Simulation summary

aqueous [VOCl2(OH)(H2O)]⁻, distorted trigonal bipyramidal, doublet / ωB97M-V/SMD//B3LYP-D4 with no outer waters / lowest V–Cl WBI: 0.53 / maximum V–Cl Wiberg bond index: 0.54 / Wiberg index of the vanadium–oxo bond: 1.95 / WBI(V–OH): 0.68 / vanadium–water Wiberg bond order (WBO): 0.27